Simulation summary

the (10-11) Ba2N surface (R-3m, #166) (16.8 Å thick) was studied in PBEsol, where its electronic DOS in a window of about ±0.2 eV centered on the Fermi energy equals 0.624 states/eV per atom.
the (110) LaNb2O6 surface (C2/m, #12) (7.3 Å thick) was studied in HSE06, where its computed bandgap energy equals 1.54 eV.
Within LDA, IrRh (Pmmn, #59) (remark: doubtful) is found to have an average band velocity magnitude at E_F of 4.559 10⁵ m/s.
Neutral H in an interstitial position (H_i) in dolomite-type MnB2SnO6 (40-atom simulation cell) was studied in r²SCAN, where its maximum change in position of a host atom equals 0.588 Å.
Within LDA, the (10-11) Ta3In2Se6 surface (R32, #155) (5.0 Å thick) (remark: doubtful: it includes the strain energy of another functional's geometry) is found to have a surface energy of 0.98 J m-2.
Ga substituting for In in Mg2AgInSe4 (I-42m) (1 in 5) was studied in PET-OMat-S (machine-learned potential), where its substitution energy E_sub equals -0.08 eV.
Within r2SCAN+SOC, the (110) YAuCuIn surface (F-43m, #216) (4.8 Å thick) is found to have a computed bandgap energy of 0.00 eV.
Neutral antisite W on the S sublattice (WS) (site 1 of 5) in WMo2S5Te (P3m1, #156) (63-atom simulation cell) was studied in r2SCAN+rVV10, where its mean outward NN displacement Δr around the defect equals -0.072 Å and its maximum change in position of a host atom equals 0.085 Å.
Te substituting for P in TaCo2P2 (P-3m1) (1 in 12) was studied in optB88-vdW, where its electronic DOS in a window of about ±0.4 eV centered on the Fermi energy equals 0.633 states/eV per atom.
Within HSE06+D3(BJ), an I atom occupying a S lattice site (IS) (next to 3 Mo) in NbMo3S4Se4 (Pmm2, #25) (1 out of 16) is found to have an electronic DOS in a window of about ±0.4 eV centered on the Fermi energy of 0.195 states/eV per atom.
Within r²SCAN, the (100) surface of Ta4Ga2N (Pbam) (10.8 Å film) is found to have an E_vac − E_F of 4.40 eV.
W3Mo2S10 (Cm, #8) was studied in r2SCAN+D3(BJ)-ATM (remark: doubtful), where its electron band mass equals 0.68 m0.
The (100) surface of RuCu5 (C2/m) (3.8 Å film) was studied in optB88-vdW, where its E_vac − E_F equals 5.03 eV.
Within PBEsol, a neutral H interstitial in BaRh2Si9 (P-1) (48-atom cell, from the pure elements) is found to have a ΔE_f of 0.44 eV.
A Bi atom occupying a Sb lattice site (BiSb) in Zr5FeSb3 (P6_3/mcm, #193) (1 out of 12) was studied in r²SCAN (remark: doubtful), where its substitution energy E_sub equals 0.87 eV.
Within HISS, the (11-20) surface of Sc2PAs (R-3m) (9.4 Å film) is found to have an electronic DOS in a window of about ±0.2 eV centered on the Fermi energy of 0.151 states/eV per atom.
the (110) CaYIr surface (F-43m, #216) (7.1 Å thick) was studied in vdW-DF-cx (remark: doubtful: it includes the strain energy of another functional's geometry), where its surface energy equals 1.22 J m-2.
MgBeSi2As2P2 (C2, #5) was studied in HSE06, where its computed bandgap energy equals 1.72 eV.
Within r²SCAN, Si substituting for P (site 3 of 3) in In2NP (Cm) (1 in 9) is found to have a substitution energy E_sub of 2.01 eV.
Within r²SCAN, a neutral Cd vacancy (site 4 of 5) in Cd5ZnS4Se2 (Cm) (24-atom cell) (remark: doubtful: the moment doesn't fit the electron count, so bands are partly filled on this k-mesh) is found to have a total spin moment m_s of the cell of 1.375 Bohr magnetons and a largest atomic spin magnetic moment of 0.258 Bohr magnetons.
An In atom occupying a Si lattice site (InSi) in Sc7Si2Te2 (Imm2, #44) (1 out of 6) was studied in PBEsol, where its electronic DOS in a window of about ±0.4 eV centered on the Fermi energy equals 1.035 states/eV per atom.
A neutral vacant N site (VN) (next to 2 In and 4 Sc) in Sc3In2AlN6 (P2/m, #10) (pure-element reservoirs, 24-atom supercell) was studied in PBEsol, where its ΔE_f equals 2.43 eV.
K2TiS3 (C2/c) was studied in HSE06, where its computed widest band gap in the vicinity of the Fermi level equals 2.193 eV and its computed HOMO-LUMO gap equals 2.193 eV.
the (0001) FeCo4 surface (R-3m, #166) (8.0 Å thick) was studied in PBEsol, where its electronic DOS in a window of about ±0.2 eV centered on the Fermi energy equals 1.030 states/eV per atom, its DOS spin polarization near E_F equals -68.50 % and its largest atomic spin magnetic moment equals 2.646 Bohr magnetons.
YNi3AuB (P-31m, #162) was studied in r2SCAN+rVV10, where its electronic DOS in a window of about ±0.4 eV centered on the Fermi energy equals 0.432 states/eV per atom.
Within N12, a neutral Co vacancy (next to 8 Co and 4 Ni) in Co5Ni4 (I4/mmm) (27-atom cell) is found to have an electronic DOS in a window of about ±0.4 eV centered on the Fermi energy of 1.202 states/eV per atom, a DOS spin polarization near E_F of -61.57 %, a total spin moment m_s of the cell of 29.15 Bohr magnetons and a largest atomic spin magnetic moment of 1.647 Bohr magnetons.
PdCoNiRhO6 (R3, #146) was studied in HSE06, where its largest atomic spin magnetic moment equals 1.689 Bohr magnetons.
Within TASK, neutral N in an interstitial position (N_i) in Y8Ge3SbTe4 (R-3m, #166) (32-atom simulation cell) is found to have an electronic DOS in a window of about ±0.4 eV centered on the Fermi energy of 0.130 states/eV per atom.
Ag2Al2SSe3 (C2, #5) was studied in TASK, where its electron band mass equals 0.23 m0.
Within r²SCAN, Sb substituting for Ge in SrLaAuGe (F-43m) (1 in 8) is found to have a substitution energy E_sub of -0.77 eV.
Within r2SCAN+SOC, the (010) surface of IrSi (P21/c) (11.4 Å film) (remark: doubtful: it includes the strain energy of another functional's geometry) is found to have a surface energy of 2.20 J m-2.
CrPd6Ga (P4/mmm, #123) was studied in r²SCAN, where its electronic DOS in a window of about ±0.4 eV centered on the Fermi energy equals 0.952 states/eV per atom, its DOS spin polarization near E_F equals 35.89 % and its largest atomic spin magnetic moment equals 3.347 Bohr magnetons.